substitutional nitrogen impurity (N_O) in an amorphous oxide of Ga and Zn in the atomic ratio 1:2, fourfold O site in the pristine host with Ga at 1.85 Å and Zn at 2.01, 2.01 and 2.10 Å, EF = EC, ½N2 and ½O2 as references | DD-PBE0 (remark: a learned potential made the glass; not checked against measurements, and a related check on crystals missed; one site in one model; may include the glass's own relaxation) | defect formation energy E^f[X^q] for q = +1 6.92 eV | defect formation energy E^f[X^q] for q = -1 2.66 eV
OH_ad on the CoAl(110) facet terminated by both Al and Co and already bearing AlCl at a surface density of 6.6 nm⁻², A = 0.91 nm² | optB88-vdW//rev-vdW-DF2 (remark: the same calculation in rev-vdW-DF2 missed its lab check on clean surfaces) | formation energy referenced to gas-phase H2O and H2 -0.76 eV | ΔΔE_ads vs. clean surface (positive = weaker binding) 0.16 eV
Ir(MeCp) adsorbed on Ir(100) | optB88-vdW//rev-vdW-DF2 (remark: the same calculation in rev-vdW-DF2 missed its lab check) | formation energy, ΔE_form, using solid Ir, CH4 gas and H2 gas as references 4.19 eV
Al(N(CH3)2)3Cl adsorbed on Al/Cu-terminated θ-CuAl2(101) | optB88-vdW//rev-vdW-DF2 (remark: the same calculation in rev-vdW-DF2 missed its lab check; the surface itself rearranges) | formation energy referenced to solid Al and gas-phase CH4, NH3, HCl and H2 0.52 eV
O interstitial near the interface of noncrystalline SiO2 on noncrystalline InGaZnO4 (model 2), 4.0 Å into the amorphous InGaZnO4 from interface 2, bonded to 2 In + 1 Zn at charge +2, bonded to 2 In + 1 Zn at charge -2, Fermi level at the VBM of amorphous InGaZnO4, against O2 molecules | r²SCAN (remark: one site in one model; the defect moves or rebonds away from this site; not converged with the cell's size; its depth differs with its charge; not checked against measurements) | E^f (q = -1) 1.74 eV
NiCl adsorbed on Al/Ni-terminated NiAl(110) precovered with 5.3 C2H5 per nm², 0.94 nm² cell | optB88-vdW//rev-vdW-DF2 (remark: the same calculation in rev-vdW-DF2 missed its lab check on clean surfaces; an adsorbed state may be short-lived; the layer has a lower arrangement that the search missed) | formation energy, ΔE_form, using solid Ni, HCl gas and H2 gas as references -0.95 eV | ΔΔE_ads vs. clean surface (positive = weaker binding) -0.36 eV
CH2CH2I adsorbed on Ru(0001) precovered with 11.8 F per nm², 1.02 nm² cell | optB88-vdW//rev-vdW-DF2 (remark: the same calculation in rev-vdW-DF2 missed its lab check on clean surfaces) | E_f [CH4(g)/HI(g)/H2(g) reference] 1.56 eV
near-interface Al vacancy in Al2O3/Al0.25Ga0.75N(0001), 3.4 Å into the Al0.25Ga0.75N from interface 1, the Ga face, (0001), of Al0.25Ga0.75N against Al2O3, at a site bonded to 4 N, Fermi level at the VBM of Al0.25Ga0.75N, against fcc Al | HISS (remark: one site in one model; a hybrid's energy for a metal is a doubtful reference; not checked against measurements) | E^f (q = 0) 9.69 eV | E^f (q = -1) 11.53 eV | E^f (q = -2) 13.90 eV | E^f (q = -3) 16.90 eV
HCOO adsorbed on Mo(110) precovered with 1.1 PhMe per nm², A = 1.75 nm² | r2SCAN+rVV10//rev-vdW-DF2 (remark: the same calculation in rev-vdW-DF2 missed its lab check on clean surfaces) | E_f [H2O(g)/CH4(g)/H2(g) reference] -0.17 eV
Hf(HCl)Cp(NH)Cl2 adsorbed on Hf/N-terminated HfN(100) | RPBE//rev-vdW-DF2 (remark: the same calculation in rev-vdW-DF2 missed its lab check; an adsorbate's ring lies on the surface, and has nearly left its metal; some starts fell apart, so it may be short-lived) | formation energy referenced to solid Hf and gas-phase CH4, HCl, NH3 and H2 0.80 eV
a Si vacancy near the interface of nitrided SiO2 on the polar faces of 4H-SiC, 5.8 Å into the 4H-SiC from interface 1, the Si face, (0001), of 4H-SiC against nitrided SiO2, at a site bonded to 4 C, Fermi level at the VBM of 4H-SiC, against Si | HSE06 (remark: one site in one model; the defect moves or rebonds away from this site; includes a wider rearrangement of the stack; not checked against measurements) | E^f (q = +1) 4.73 eV
Zr(N(CH3)2)Cp adsorbed on Al-terminated D023-ZrAl3(110) | optB88-vdW//rev-vdW-DF2 (remark: the same calculation in rev-vdW-DF2 missed its lab check) | E_f (vs. Zr(s), CH4(g), NH3(g), H2(g)) 3.95 eV
adsorbed CHOH on Rh(211) with preadsorbed CH2CHCH2 at 2.8 per nm², A = 1.07 nm² | rev-vdW-DF2 (remark: this method missed its lab check on clean surfaces) | E_f [CH4(g)/H2O(g)/H2(g) reference] 1.17 eV
Si vacancy near the interface of a HfO2/SiO2 stack on Si(110), 4.4 Å into the Si from interface 4, the lower (110) face of Si against SiO2, at a site bonded to 4 Si, Fermi level at the VBM of Si, against Si | HISS (remark: one site in one model; not checked against measurements) | E^f (q = +2) 4.32 eV | E^f (q = +1) 3.99 eV | E^f (q = -1) 5.26 eV | E^f (q = -2) 6.77 eV
SiH3SiHSiH3 adsorbed on Si-terminated tetragonal MoSi2(112) precovered with 14.5 F per nm², 1.24 nm² cell | optB88-vdW//rev-vdW-DF2 (remark: the same calculation in rev-vdW-DF2 missed its lab check on clean surfaces; the surface itself rearranges; the layer rearranges into a higher form than its reference, and a lower one may exist; the layer has a lower arrangement that the search missed; may include a further rebuilding of the surface) | formation energy referenced to gas-phase SiH4 and H2 0.14 eV | ΔΔE_ads vs. clean surface (positive = weaker binding) 1.26 eV
interstitial O in non-crystalline In2O3, site where it relaxes to a peroxide ion at charge 0, O bonded to In (2.15, 2.40 Å) and its partner O to In (2.20, 2.23, 2.26 Å), EF at the conduction band bottom, against ½O2 | HSE06 (remark: a learned potential made the glass; not checked against measurements, and a related check on crystals missed; one site in one model) | defect formation energy E^f[X^q] for q = -2 -0.01 eV